First-principles data

When ZrP₂O₆F₂ (P3̄m1, #164) is calculated with rev-vdW-DF2 (remark: doubtful), the directionally averaged hole effective mass (harmonic mean) is 2.251 m₀.

When AlB₄N₃P₂ (R3m, #160) is calculated with PET-MAD-S 1.6 (machine-learned potential), the compression modulus is 219 GPa.